When C on the Ga site (C_Ga) in beta-Ga2O3 is calculated with the study of a defect (r2SCAN, against HSE06's band edges), the defect formation energy at mid-gap under the most favorable growth conditions is 1.01 eV.

When cubic Al1 Au2 Sc1 (Fm-3m, no. 225) is calculated with DFT-r2SCAN, the theoretical density is 11.01 g cm⁻³, the atomisation energy per atom is 4.35 eV atom⁻¹ and the DOS at the Fermi level is 0.44 per eV per atom.

When cubic In2 Li1 Rh1 (Fm-3m, no. 225) is calculated with r2SCAN+rVV10, the theoretical density is 8.46 g cm⁻³, the formation energy ΔE_cp relative to the most competing phases is -26 meV per atom, the atomisation energy per atom is 3.68 eV atom⁻¹ and the DOS at the Fermi level is 0.34 per eV per atom.

We ran DFT-r2SCAN on tetragonal Ge2 Mg2 Th1 (P4/mmm, no. 123) and found that its net magnetic moment μ is 0.0 Bohr magnetons per atom.

We ran the study of a defect in HSE06 (on r2SCAN+rVV10's structures) on the Cl interstitial (Cl_i) in beta-V2O5 and found that its donor ionisation energy E_C − E_D calculated with HSE06 is 0.93 eV and its HSE06-calculated depth ΔE of the deepest defect level from the closer of E_c and E_v is 1.40 eV.

We ran DFT-r2SCAN on the (001) surface of AgMg26O27 (I4/mmm) (another cut) and found that its surface energy per unit area is 1.1 J/m^2.

We ran r2SCAN+rVV10 on the (0001) surface of SrGaGeH (P3m1) (remark: may be polar) and found that its surface energy per unit area is 0.8 J/m^2.

We ran an optimally tuned hybrid (PBE-based) on In1 P1 and found that its optimally tuned α_SR is 22.0 % and its mean-square spread of the Wannier orbital chosen for optimal tuning is 3.92 Å².

We ran r2SCAN+rVV10 on cubic Al1 Au2 Hf1 (Fm-3m, no. 225) and found that its shear elastic modulus is 24 GPa and its modulus of elasticity in tension is 69 GPa.

We ran DFT-r2SCAN on cubic Ru1 Si31 (I-43m, no. 217) and found that its formation energy per atom is 0.0 eV atom⁻¹.